DFT results

## HfS2Br2, 2D slab
HSE06 hybrid DFT results
ionization energy: 6.75 eV

## cadmium polonide (space group F-43m), (110) surface plane, 7.1 Å film
DFT-LDA results
ionization energy: 5.13 eV

## TeSe2 (space group C2), 2D slab, 5 layers
SCAN+rVV10 results
ionization energy: 5.19 eV

## SnZnPSb (space group Cc), (010) surface plane, 12.7 Å film
DFT (PBEsol) results
ionization energy: 4.74 eV